DFT results

Q: What does r2SCAN+rVV10 give for a Cl atom (bonded to Zr; accepting an H bond from O; Cl-Zr 2.59 Å; one of 3 alike) of intact adsorbed ZrCl4 on amorphous InGaZnO₄ with 6.9 OH groups/nm² (coverage 0.86 per nm²) (remark: one small patch, and a learned potential made the glass; the surface is metastable, as it has a lower form; a bond of the surface opens)?
A: The hydrogen-bond length from H to its acceptor (accepted from O) is 2.50 Å and the height above the adsorbate-free surface's top heavy atom is -1.3 Å.

Task: estimate the r2SCAN+rVV10 result for a Cl atom (bonded to Hf; accepting an H bond from O; Cl-Hf 2.50 Å) of intact adsorbed HfCl4 on amorphous Al₂O₃ with 7.2 OH groups/nm² (coverage 0.90 per nm²) (remark: one small patch, and a learned potential made the glass; the surface is metastable, as it has a lower form; a bond of the surface opens).
Answer: hydrogen-bond length from H to its acceptor (accepted from O) 2.20 Å and height above the adsorbate-free surface's top heavy atom 0.0 Å